First-principles data

Q: What does r²SCAN molecular dynamics give for the recoil ejection of Hf from the surface of pristine HfN(100) (10.5 eV Hf recoil perpendicular to and away from the surface, site 0.14 Å below the outermost atom, 5 Hf–N surface bonds, cell area 0.82 nm², 0 K, one run)?
A: The height of the Hf atom above its initial position at 16.08 fs is 0.53 Å, the height of the Hf atom above its initial position at 32.89 fs is 1.06 Å, the height of the Hf atom above its initial position at 49.74 fs is 1.51 Å, the height of the Hf atom above its initial position at 72.19 fs is 2.00 Å, the height of the Hf atom above its initial position at 103.07 fs is 2.53 Å and the height of the Hf atom above its initial position at 136.75 fs is 3.02 Å.